Crystal; Symmetry; Method; Atomic volume [A^3/atom]
WMoAl2N4; P3m1; r2SCAN; 11.1
In3Al2P3Sb2; Imm2, orthorhombic; SevenNet-0+D3(BJ) (machine-learned potential); 26.7
BaPbMgN6Ge6O6; R3; r2SCAN; 15.0
HfCrN; P4/nmm, tetragonal; SevenNet-0 (machine-learned potential); 11.8
Nb2Mo4IrRh; Pm, monoclinic; PBEsol; 15.5
Au5Sn2Sb2; C2/m; PBEsol; 23.4
MgZn3S3Se; P3m1, trigonal; r2SCAN; 21.1
MoVS4; Cm; rVV10; 17.9
Pb5SnSe5S; Pm, monoclinic; r2SCAN; 28.8
Ba2Mg2SiGe; Pmc2_1, orthorhombic; mBEEF; 27.9
LaSc3N2O3; Cm, monoclinic; HSE06; 14.1
AlSiS3; P-31m, trigonal; r²SCAN+D4; 19.0
Sn2Ge2RuP4; P1, triclinic; HSE06; 19.8
PbSn3Se4; Pm; rev-vdW-DF2; 27.3
Y2Pt3Cu; P6_3/mmc, hexagonal; SevenNet-l3i5 (machine-learned potential); 18.6
SrZn2Sb2O8; P-3; MACE-MPA-0 (machine-learned potential); 17.9